| Compound | Symmetry | System | Theory | Remark | Result |
|---|---|---|---|---|---|
| yttrium indate | Pnma | (001) slab, film 8.2 angstroms in thickness | MACE-MPA-0 (machine-learned potential) | - | surface energy 1.24 J/m² |
| Sr4SbAs | P4/mmm | Ba_Sr, 1 out of 16 | PET-OMAD-S (machine-learned potential) | - | substitution energy 0.11 eV |
| ScTaGa | P4/nmm | (001) slab, film 14.9 angstroms in thickness | DFT-HSE06 | doubtful | density of states within about 0.2 eV of the Fermi level 0.341 states/eV per atom |
| TiSn4S9Se | Cm | two-dimensional structure, 2L | r2SCAN+D3(BJ) | - | ionization potential 6.39 eV |
| Al2NP | P1 | - | DFT-r2SCAN | - | volume 14.7 Å³ per atom |
| Mg2ZrO4 | C2/m | - | DFT-PBEsol | - | computed smallest direct gap 3.875 eV |
| BeAgVO4 | I-4 | v_Ag[0], simulation box of 35 atoms | DFT-r2SCAN | - | net spin moment of the cell 1 μB; largest spin moment on one atom 0.142 μB |
| ZnPbTi4N2 | P-6m2 | In_Ti (site 2 of 2), 1 out of 16 | rVV10 | - | density of states within about 0.4 eV of the Fermi level 0.622 states/eV per atom |
| YSc3Cu4 | P4/mmm | Ta_Sc (site 3 of 3), 1 out of 12 | DFT-r2SCAN | - | lattice constant a 4.644 Å; lattice constant c 6.596 Å; mean distance from the doped site to its 8 nearest neighbours 2.625 Å; change in volume per atom -0.707 % |
| Ti2Ge | P4/nmm | - | TM | doubtful: it includes the strain energy of another functional's geometry | formation energy -0.69 eV per atom |
| Hf7C2N5 | I4/mmm | - | PET-OMat-S (machine-learned potential) | - | formation energy -1.62 eV per atom |
| Al3GaS4I4 | Cm | - | rVV10 | - | formation energy -1.05 eV per atom |
| CaLaYAg | P4mm | (110) slab, film 10.2 angstroms in thickness | DFT-PBEsol | - | surface energy 0.80 J/m² |
| Y4N2BrCl5 | Cm | - | DFT-r2SCAN | - | formation energy -2.43 eV per atom |
| LaSc5Al4 | P4/mmm | - | DFT-r2SCAN | - | formation energy -0.39 eV per atom |
| SrNiH6 | R-3m | (11-20) slab, film 4.7 angstroms in thickness | r2SCAN+rVV10 | - | electron affinity 2.86 eV |
| HfSSe | C2/m | sheet, 3 layers | vdW-DF-cx | - | ionization potential 5.90 eV |
| Sc3GaO | Cmcm | (110) surface, 9.5 Å film | DFT-HSE06 | - | work function 3.03 eV |
| Hf2S3Se | P3m1 | V_S[0] (site 3 of 3), simulation box of 24 atoms | DFT (LDA) | doubtful: the moment doesn't fit the electron count, so bands are partly filled on this k-mesh | net spin moment of the cell 0.734 μB; largest spin moment on one atom 0.170 μB |
| La4Cu4AsP3 | Imm2 | - | PET-OMat-S (machine-learned potential) | - | bulk modulus 92 GPa |
| Y5Bi4S | I4/m | (110) slab, film 13.6 angstroms in thickness | DFT-PBEsol | - | work function 3.95 eV |
| SrMg2As2 | P-3m1 | (10-11) slab, film 6.8 angstroms in thickness | DFT-HSE06 | - | ionization potential 4.24 eV |
| MgCdS2 | Cm | - | PBEsol+D3(BJ) | doubtful: it includes the strain energy of another functional's geometry | formation energy -1.08 eV per atom |
| CdHg2S3 | Cc | - | HLE16 | - | computed smallest direct gap 1.262 eV |
| LaSO | Cmce | (110) slab, film 5.4 angstroms in thickness | PBEsol+D3(BJ) | - | electron affinity 1.70 eV |
| Y2Nb3C4 | C2/m | - | DFT-r2SCAN | - | volume 14.2 Å³ per atom |
| Mg2BN2Br | C2/c | (010) slab, film 9.9 angstroms in thickness | DFT-PBEsol | - | computed band gap 2.31 eV |
| YRu2 | P63/mmc | (10-10) slab, film 4.5 angstroms in thickness | DFT-HSE06 | - | density of states within about 0.2 eV of the Fermi level 0.653 states/eV per atom |
| La8PtAu2 | C2/m | - | r2SCAN+D3(BJ) | - | computed band gap 0.00 eV |
| TaVO5 | Pnma | As_O (site 1 of 4), 1 out of 20 | r2SCAN+D3(BJ) | doubtful | computed widest gap near the Fermi level 0.826 eV |
| CrFeSi | F-43m | Bi_Si, 1 out of 16 | vdW-DF-cx | doubtful: the moment doesn't fit the electron count, so bands are partly filled on this k-mesh | computed gap between filled and empty levels 0.000 eV |
| NaCl-type indium(III) phosphide | - | - | AM05 | - | density of states within about 0.4 eV of the Fermi level 0.520 states/eV per atom |